Within r2SCAN, V_C near the SiO2/4H-SiC(11-20) interface (0.7 Å into the 4H-SiC from interface 1, at a site bonded to 4 Si) (remark: one site in one model; includes a wider rearrangement of the stack; not converged with the cell's size; the same calculation in HSE06 missed its lab check) is found to have an Et − Ev (+2/+1), 4H-SiC of 0.73 eV.